Simulation summary

hydroxylated (-111) surface of monoclinic HfO2 with 2.3 terminal and 2.3 bridging OH groups per nm², Br atom (bonded to Si, and to Hf of the surface; one of 2 alike) of intact adsorbed SiBr4, coverage 0.76 × 10¹⁴ cm⁻² by PBEsol ΔSCF on r2SCAN+rVV10 geometries (remark: not checked against measurements; partly dissociated, with a bond stretched by over 18%; at best metastable, as a reacted form is lower) → Br 3d5/2 binding energy shift relative to Br bonded to Si in gas-phase SiBr4 -2.40 eV
α-cristobalite SiO2(101) surface with 2.4 OSi(CH3)3 and 2.4 OH groups per nm², Br atom (bonded to Ti; one of 4 alike) of intact adsorbed TiBr4, coverage 0.61 × 10¹⁴ cm⁻² by r2SCAN ΔSCF on r2SCAN+rVV10 geometries (remark: not checked against measurements; one of several forms of this termination) → Br 3d5/2 binding energy shift relative to Br bonded to Ti in gas-phase TiBr4 -1.93 eV, Br 3d5/2 CLS in the initial-state approximation, relative to Br bonded to Ti in isolated TiBr4 molecules -1.03 eV, Br 3d5/2 BE shift due to final-state effects, referenced to Br bound to Ti in TiBr4 vapor -0.90 eV